PBE gives TaVO5 (Pmn21) a ΔHf of -2.54 eV/atom.

PBE predicts that CrSi2-type HfSn2 has a DOS near EF (about ±0.2 eV) of 0.399 states/eV per atom.

PBE gives the (11-20) surface of MgPb (R-3m) (5.3 Å film) a calculated bandgap energy of 0.00 eV.

PBEsol gives Cd substituting for Pd (next to 2 Ag, 4 Au and 6 Pd) in Pd2AuAg (P2/m) (1 in 16) a DOS near EF (about ±0.4 eV) of 0.514 states/eV per atom.

PBE+D3(BJ) predicts that a sheet of InAlSe2Te (Cm) (2 layers thick) has a calculated bandgap energy of 0.00 eV.

HSE03 predicts that CsCrF4 (P-62m) has a magnetic moment per atom of 0.50 μB/atom.

PBE predicts that PtTe (R-3m) has a DOS near EF (about ±0.4 eV) of 0.466 states/eV per atom.

HSEsol predicts that neutral Te on the S site (site 2 of 2) in Pb4S2SeTe (R3m) (32 atoms per supercell) has a calculated widest band gap in the vicinity of the Fermi level of 0.809 eV and a calculated HOMO-LUMO energy gap ΔEHL of 0.809 eV.

PET-OMAD-S+D3(BJ) (machine-learned potential) gives SeS2 (C2) (remark: doubtful: it relaxed to a cell whose proportions differ from the given one's by over 8%) a ΔE_mix vs. P3221 Se and P3221 S of 23.91 meV/atom.

PBEsol gives CaGa2As2(11-20) surface (R-3m) (thickness t = 4.0 Å) (remark: doubtful: it includes the strain energy of another functional's geometry) an E_surf of 0.69 J m-2.

LDA gives BaSr3Sc2Nb2O12 (P4mm) (remark: doubtful: it includes the strain energy of another functional's geometry) a ΔHf of -3.41 eV/atom.

SCAN predicts that a (11-20) slab of aluminum(III) oxide (Al2O3) (R3m) (thickness t = 4.5 Å) has a CBM depth below vacuum of 3.15 eV. Experimentally, Al2O3 (phase not stated) has an electron affinity of 1.92 eV.